DFT results

With vdW-DF-cx, we obtain for Ti5NbIr6 in Immm a DOS near EF (about ±0.4 eV) of 0.618 states/eV per atom. With r²SCAN, we obtain for Ag12NiIn3 in P4/mmm (-2.4% uniaxial strain along [001]) a DOS near EF (about ±0.4 eV) of 0.351 states/eV per atom, a ΔE vs. the undeformed cell of 0.926 meV/atom and a uniaxial tensile stress (negative in compression) of -0.517 GPa. With r²SCAN, we obtain for Co3RuAg6Cu6 in Pm a DOS near EF (about ±0.4 eV) of 0.482 states/eV per atom, a spin polarization near EF of -29.99 % and a maximum spin magnetic moment on a single atom of 2.054 Bohr magnetons. With GGA-PBEsol, we obtain for SrCa5Pt3Li3 in Cm (at 1 GPa) (remark: doubtful: the average over energy may be far from the value at the Fermi level itself, and can even change the other way) a DOS near EF (about ±0.4 eV) of 0.549 states/eV per atom. With HSE, we obtain for CoPtIr2Ge2Si6 in Pm (-3% biaxial strain in the (001) plane, other dimensions held) a DOS near EF (about ±0.4 eV) of 0.211 states/eV per atom, a ΔE vs. the undeformed cell of 34.62 meV/atom and a mean in-plane normal stress in the tension-positive convention of -12.92 GPa. Calculations on NbW3S4Se4 in Imm2 (+1% uniaxial strain along [001]) with HSE06+D3(BJ) yield a DOS near EF (about ±0.4 eV) of 0.228 states/eV per atom. Calculations on Nb7Pt in R-3m with GGA-PBEsol yield a DOS near EF (about ±0.4 eV) of 0.816 states/eV per atom, a Hill shear modulus of 72.60 GPa, an E_VRH of 194.4 GPa, an elastic stiffness c11 of 294.8 GPa, an elastic stiffness c12 of 150.2 GPa and an elastic stiffness c13 of 154.7 GPa. With GGA-PBEsol, we obtain for V4AgAuS8 in Cm (at 4.5 GPa) a DOS near EF (about ±0.4 eV) of 0.557 states/eV per atom.